First-principles data

* rutile TiO2, Mo(Ti), charge -1, spin 3/2, about D2h symmetry, nucleus: Ti with 6 O at 1.90 to 2.01 Å, 2.95 Å from the atom with the most spin, mean of 2 alike: DD-PBE0 on HSE06 geometries (remark: hardly checked against measurements for such a metal; the orbital term is left out, and may be large) dipolar hyperfine constant T for ⁴⁷Ti (A∥ = a_iso + 2T) -0.21 MHz
* 4H-SiC [P63mc], Si(C)-Ti(Si) pair, 4H polytype, charge +3, spin 1/2, on the quasi-cubic site of C and the quasi-cubic site of Si, about Cs symmetry, nucleus: Ti with 2 Si at 2.25 to 2.29 Å and 4 C at 2.33 to 2.63 Å, part of the defect and with the most spin: PBEsol on HSE06 geometries (remark: transition-metal guests' couplings missed their lab check; the ground state is unsure; the orbital term is left out, and may be large) dipolar hyperfine constant T for ⁴⁷Ti (A∥ = a_iso + 2T) 7.72 MHz
* o-HfO2 [Pca21], Ti(Hf)-V(O) pair, charge +1, spin 1/2, on the O site with 4 Hf at a mean 2.18 Å, about C1 symmetry, nucleus: Ti with 6 O at 1.91 to 2.30 Å, part of the defect and with the most spin: HSE (remark: transition-metal guests' couplings missed their lab check; the electron may be partly the host's own; the orbital term is left out, and may be large) dipolar hyperfine constant T for ⁴⁷Ti (A∥ = a_iso + 2T) 14.4 MHz
* rock-salt MgO, Sc(Mg)-Ti(Mg) pair, charge +1, spin 1, about C2v symmetry, nucleus: Ti with 6 O at 2.13 to 2.16 Å, part of the defect and with the most spin: r²SCAN on HSE06 geometries (remark: transition-metal guests' couplings missed their lab check; the orbital term is left out, and may be large; in a test radical the isotropic part was over 25% off the all-electron value) dipolar hyperfine constant T for ⁴⁷Ti (A∥ = a_iso + 2T) -5.30 MHz
* tetragonal SrTiO3 [I4/mcm], W on Ti's site, charge +1, spin 1/2, about C1 symmetry, nucleus: Ti with 6 O at 1.89 to 2.00 Å, 3.92 Å from the atom with the most spin: PBEsol on HSE06 geometries (remark: hardly checked against measurements for such a metal; some of the distortion may be the host's own; the orbital term is left out, and may be large) dipolar hyperfine constant T for ⁴⁷Ti (A∥ = a_iso + 2T) 1.46 MHz
* hexagonal La2O3, Ti(La), charge 0, spin 1/2, about Cs symmetry, nucleus: Ti with 4 O at 1.91 to 2.03 Å, part of the defect and with the most spin: r²SCAN on HSE06 geometries (remark: transition-metal guests' couplings missed their lab check; the orbital term is left out, and may be large; in a test radical the isotropic part was over 25% off the all-electron value) dipolar hyperfine constant T for ⁴⁷Ti (A∥ = a_iso + 2T) 15.2 MHz